Simulation summary

harmonic transition-state theory on optB88-vdW//rev-vdW-DF2 predicts that the reaction Ti(N(CH3)2)4* → Ti(N(CH3)2)3* + N(CH3)2* on Si-terminated C54-TiSi2(111) precovered with 7.7 CH3 per nm² (surface cell area 1.82 nm²) (remark: the same calculation in rev-vdW-DF2 missed its lab check on clean surfaces' barriers; the barrier may be too high, as the path starts above the reactants' lowest state; the surface itself rearranges; the layer rearranges into a higher form than its reference, and a lower one may exist; may be too fast, as any rise to the separated fragments isn't counted) has a log10 of the reaction probability per collision from the gas (300 °C, if the layer doesn't block it) of -22.2. r2SCAN+rVV10 predicts that the reaction Zn-O + HBr → Zn-Br + H-O of one molecule with one Zn-O bond in a-InGaZnO4 (lowest identified by screening such bonds) (remark: this method missed its lab check on reaction energies; a learned potential made the glass; the search is unsure in glasses with a metal; the attacked bond doesn't fully break) has a reaction energy (from the free gas and the empty glass, negative if favourable) of -0.96 eV. r2SCAN + T-matrix and Boltzmann transport predicts that the cobalt interstitial (Co_i) in wurtzite aluminum nitride (charge state +1, 2 unpaired electrons, free-carrier scattering neglected, directionally averaged) (remark: this method missed its lab check on dopants that give free carriers; the defect's scattering is probably a little low; leaves out scattering by the defect's spin or reorientation) has a threshold defect concentration (lowering the lattice thermal conductivity at 300 K by 10%) of 5.2e+18 cm⁻³ and a threshold defect concentration (lowering the lattice thermal conductivity at 300 K by 50%) of 7.6e+19 cm⁻³. r2SCAN+rVV10 gives the reaction HCl(g) → Cl(surface) + 1/2 H2(g) on Cl-adsorbed Pd(111) (θ = 7.6 Cl/nm², initially adsorbate-free surface) (0.79 nm² surface cell) (remark: this method missed its lab check; its electronic state is in doubt; r2SCAN+rVV10's magnetism here may be an artefact) a mean reaction energy (from zero up to this coverage) of -0.74 eV.